Simulation summary

compound, space group, system, expt., method, remark, result
SiGe, P2₁/m, ε_biax = +2% in the (001) plane, -, DFT-r2SCAN, -, conduction-band effective mass 0.16 m0
WReTe₄, P6̄m2, at 3 GPa, -, DFT-PBEsol, "doubtful: the k-mesh, or the interpolation on it, may be too coarse", DOS at EF 0.670 states/eV per atom
AgBP₂S₆, -, "two-dimensional structure, under an in-plane biaxial strain of -0.75%", -, DFT-PBE, -, lowest zone-centre optic mode frequency (negative when imaginary) 41.33 cm-1
WMo₃, Cmmm, "uniaxial strain ∥ [010]: -4.5%, transverse dimensions constant", -, DFT-r2SCAN, without LO-TO splitting, ω_max(Γ) 287 cm-1
beta-CdIn₂Se₄, I4̄, -, "band gap 1.3 eV (β, indirect, absorption edge)", HSE06@PBE, -, calculated E_gap 1.7 eV
Cr₃GeC, Cmcm, -, -, DFT-PBE, -, volume per atom 11 Å^3/atom
W₃GeSi₅, Fmm2, "uniaxial strain ∥ [001]: -3%, transverse dimensions constant", -, DFT-r2SCAN, doubtful, D(E) averaged from about 0.2 eV below to about 0.2 eV above EF 0.070 states/eV per atom; strain energy Es 23.41 meV/atom
KTi₂TaO₆, P4mm, -, -, HSEsol, not the ground state, magnetic moment per atom 0.2 Bohr magnetons per atom